| compound | space group | case | method | result |
|---|---|---|---|---|
| (031) Ir2NiGe6 surface | Immm | - | learned potential, on a structure that it relaxed and DFT didn't | adsorption energy of CO by a learned potential, on a structure that it relaxed and DFT didn't -0.95 eV |
| (100) wurtzite-derived TiZnN2 surface | - | slab: large | learned potential, on a structure that it relaxed and DFT didn't | adsorption energy of CO by a learned potential, on a structure that it relaxed and DFT didn't -1.16 eV; adsorption energy of N2 by a learned potential, on a structure that it relaxed and DFT didn't -0.63 eV; adsorption energy of CO less that of N2 by a learned potential, on a structure that it relaxed and DFT didn't -0.53 eV |